HSE run on Al2As3Ga2P in Pmm2 finished: lowest optical phonon at the zone centre (negative if imaginary) = 72.64 cm⁻¹
GGA-PBEsol run on AgIn3P2Te2 in P-4m2 finished: lowest optical phonon at the zone centre (negative if imaginary) = 26.75 cm⁻¹
HSE run on Sc2YAl2N5 (scandium yttrium aluminum nitride) in R3m finished: lowest optical phonon at the zone centre (negative if imaginary) = 115.1 cm⁻¹
rVV10 run on YVS4 (yttrium vanadium sulfide) in P-1, pressure: 2 GPa finished: lowest optical phonon at the zone centre (negative if imaginary) = 80.81 cm⁻¹
GGA-PBEsol run on V3W2 intermetallic in R-3m finished: lowest optical phonon at the zone centre (negative if imaginary) = 156.8 cm⁻¹
r²SCAN run on GeO14Sc4Si3 in Pm finished: lowest optical phonon at the zone centre (negative if imaginary) = 141.9 cm⁻¹, mean electronic relative permittivity = 3.557, long-wavelength refractive index (mean over directions) = 1.886
HSE run on As2La3S in Immm finished: lowest optical phonon at the zone centre (negative if imaginary) = 94.93 cm⁻¹
SevenNet-l3i5 (machine-learned potential) run on Ba2MgCaSe4 (barium magnesium calcium selenide) in P2/m finished: lowest optical phonon at the zone centre (negative if imaginary) = 49.93 cm⁻¹
r²SCAN run on K2CoF2Br2 in C2/m, +2% biaxial strain in the (001) plane finished: lowest optical phonon at the zone centre (negative if imaginary) = 64.93 cm⁻¹
GGA-PBEsol run on MgRhPdZn intermetallic in F-43m finished: lowest optical phonon at the zone centre (negative if imaginary) = 161.0 cm⁻¹, electron-phonon coupling constant λ = 0.110, electrons' mean free path at 300 K = 32.99 nm
r²SCAN run on Ba2HN2 in C2/c, +1% biaxial strain parallel to (001) finished: lowest optical phonon at the zone centre (negative if imaginary) = 59.35 cm⁻¹
GGA-PBEsol run on SrLa2SnO6 (strontium lanthanum tin oxide) in R-3, under uniaxial strain of -1.5% in the [11-20] direction finished: lowest optical phonon at the zone centre (negative if imaginary) = 111.2 cm⁻¹, mean electronic relative permittivity = 4.371, long-wavelength refractive index (mean over directions) = 2.091
GGA-PBEsol run on PbSe2Te2Zn3 in Amm2 finished: lowest optical phonon at the zone centre (negative if imaginary) = 30.66 cm⁻¹
EAM (force field) run on Ti2TaPd intermetallic in P4/mmm finished: lowest optical phonon at the zone centre (negative if imaginary) = 114.9 cm⁻¹
HSE run on WPd3 intermetallic in I4/mmm, under uniaxial strain of -1% in the [110] direction finished: lowest optical phonon at the zone centre (negative if imaginary) = 118.0 cm⁻¹
PET-MAD-S 1.6 (machine-learned potential) run on BaSrF2 (barium strontium fluoride) in R-3m, +3% biaxial strain parallel to (0001) finished: lowest optical phonon at the zone centre (negative if imaginary) = 76.43 cm⁻¹